DFT results

gallium mononitride, arsenic–scandium complex (As(N)–Sc(Ga)), charge +2, spin 1, about Cs symmetry, nucleus: Ga with 3 N at 1.89 to 1.91 Å and 1 As at 2.39 Å, 2.39 Å from the atom with the most spin by r²SCAN on HSE06 geometries (remark: the isotropic part lacks core polarization; in a test radical the isotropic part was over 25% off the all-electron value) -> Fermi contact term for ⁶⁹Ga -60.7 MHz, ⁶⁹Ga anisotropic hyperfine parameter b (A∥ = a + 2b) 11.3 MHz
beta-gallium sesquioxide [C2/m], iridium substitutional on gallium (Ir(Ga)), charge +2, spin 1, on the Ga site with 6 O at a mean 2.00 Å, about Cs symmetry, nucleus: Ga with 4 O at 1.81 to 1.94 Å, 3.39 Å from the atom with the most spin by PBEsol on HSE06 geometries (remark: the isotropic part lacks core polarization) -> Fermi contact term for ⁶⁹Ga 11.4 MHz, ⁶⁹Ga anisotropic hyperfine parameter b (A∥ = a + 2b) 2.07 MHz